Simulation summary

BaMgF2 (space group #166); LDA; bulk modulus K: 57 GPa
CaMn2O5 (space group Pmmn); PBEsol+DMFT; largest screened d-shell local moment in the paramagnetic phase: 2.883 μB; largest unscreened (instantaneous) d-shell local moment: 3.094 μB
C18H10I2O2S2 (space group #14); LDA (remark: doubtful: it includes the strain energy of another functional's geometry); formation energy: -0.08 eV atom⁻¹
FePtF6 (space group #148); PBEsol; calculated energy band gap: 0.00 eV